Calculated properties

Q: What does optB88-vdW give for intermetallic TiPd (space group R-3m)?
A: The formation enthalpy is -0.4 eV atom⁻¹.

Task: estimate the MACE-MPA-0 (machine-learned potential) result for NaLaBiI (space group P4/mmm).
Answer: formation enthalpy -1.1 eV atom⁻¹

Task: estimate the DFT (LDA) result for In5GaP6 (space group Pm).
Answer: formation enthalpy -0.2 eV atom⁻¹

Task: estimate the PBEsol+D3(BJ)-ATM+SOC result for SbTaSe4 (space group Cmmm) (remark: doubtful: it includes the strain energy of another functional's geometry).
Answer: formation enthalpy -0.2 eV atom⁻¹

Q: What does DFT (PBE) give for Ni2Si5 (space group P4/mmm)?
A: The formation enthalpy is -0.1 eV atom⁻¹.

Q: What does DFT (PBE) give for FeGe2 (space group Fmmm)?
A: The formation enthalpy is -0.1 eV atom⁻¹.

Q: What does DFT (r2SCAN) give for GeSiP2O (space group Cc) (remark: doubtful: it includes the strain energy of another functional's geometry)?
A: The formation enthalpy is -0.6 eV atom⁻¹.

Q: What does DFT (LDA) give for indium gallium arsenide (In2GaAs3) (space group I-4m2)?
A: The formation enthalpy is -0.2 eV atom⁻¹.